1. monoclinic ZrO2 (P21/c), Ni on Zr's site, charge -2, spin 1, about C1 symmetry, nucleus: O with 3 Zr at 2.10 to 2.22 Å and 1 Ni at 2.27 Å, 2.27 Å from the atom with the most spin: HSE06 N$_{p}$↑ − N$_{p}$↓ in the atom's PAW sphere 0.021 electrons
2. rutile GeO$_{2}$ (P4$_{2}$/mnm), Ag$_\text{Ge}$ defect, charge -1, spin 1, about D2h symmetry, nucleus: O with 3 Ge at 1.86 to 1.90 Å, 4.38 Å from the atom with the most spin, mean of 2 alike: HSE06 N$_{p}$↑ − N$_{p}$↓ in the atom's PAW sphere 0.012 electrons
3. HfO2 (Pca21), N on O's site next to Sc on Hf's site, charge +3, spin 1/2, on the O site with 3 Hf at a mean 2.10 Å, about C1 symmetry, nucleus: O with 4 Hf at 2.12 to 2.28 Å, 2.51 Å from the atom with the most spin: HSE06 (remark: the electron may be partly the host's own) N$_{p}$↑ − N$_{p}$↓ in the atom's PAW sphere 0.014 electrons
4. θ-Al$_{2}$O$_{3}$, F$_\text{O}$-F$_\text{O}$ pair, charge +1, spin 1/2, on the O site with 3 Al at a mean 1.83 Å and the O site with 3 Al at a mean 1.79 Å, about C1 symmetry, nucleus: O with 3 Al at 1.76 to 1.88 Å, 3.07 Å from the atom with the most spin: HSE06 (remark: this charge is never the stable one) N$_{p}$↑ − N$_{p}$↓ in the atom's PAW sphere 0.019 electrons
5. monoclinic Ga$_{2}$O$_{3}$, Hf$_\text{Ga}$-Mg$_\text{Ga}$ pair, charge +1, spin 1/2, on the Ga site with 6 O at a mean 2.00 Å and the Ga site with 6 O at a mean 2.00 Å, about C1 symmetry, nucleus: O with 3 Ga at 1.85 to 1.93 Å, 2.75 Å from the atom with the most spin: HSE06 N$_{p}$↑ − N$_{p}$↓ in the atom's PAW sphere 0.030 electrons
6. w-AlN, Ti$_\text{Al}$-H$_\text{i}$ pair, charge -2, spin 1, about Cs symmetry, nucleus: N with 3 Al at 1.81 to 1.84 Å and 1 Ti at 2.19 Å, 2.19 Å from the atom with the most spin: HSE06 N$_{p}$↑ − N$_{p}$↓ in the atom's PAW sphere 0.003 electrons
7. HfZrO$_{4}$ (Pc), Al$_\text{Hf}$-La$_\text{Hf}$ pair, polar orthorhombic phase, Hf and Zr in alternate (001) planes, charge -1, spin 1/2, about C1 symmetry, nucleus: O with 1 Al at 2.00 Å, 1 Hf at 2.08 Å, 1 O at 2.20 Å and 1 Zr at 2.22 Å, 2.2 Å from the atom with the most spin: HSE06 (remark: this charge is never the stable one) N$_{p}$↑ − N$_{p}$↓ in the atom's PAW sphere 0.302 electrons